Calculated properties

alpha-cristobalite SiO2 (101) surface carrying 4.9 × 10¹⁴ single silanols/cm², band of the rock of NH2 bonded to Hf (mixed with the Hf-N stretch of NH2 bonded to Hf; 2 modes per cell) at the reacting site after the step O-HfBr3* + NH3 → O-HfBr2(NH2)* + HBr (earlier: HfBr4 binds at O-H and loses Br as HBr), 1.6 nm² supercell by PBEsol (remark: not checked against measurements; another conformer than in r2SCAN+rVV10; the product may have lower forms; less sure, as it couples to atoms that were held) -> infrared intensity (per cell, field normal to the surface) 0.7 km/mol